Computed values

With r2SCAN meta-GGA, we obtain for Sr2MgUO6 [P21/c] a volume per atom of 13.8 Å³ per atom.